## metathesis reaction ZrCl4 + AlH(CH3)2 → ZrHCl3 + Al(CH3)2Cl in the gas phase
ωB97X-D3(BJ) results
Zr-H distance (new bond in the first product): 1.82 Å
Zr-H Mayer bond order (new bond in the first product): 0.98
Hirshfeld charge on the Zr in the first product: 0.64 e
Al-Cl distance (new bond in the second product): 2.11 Å
Al-Cl Mayer bond order (new bond in the second product): 1.14
Hirshfeld charge on the Al in the second product: 0.58 e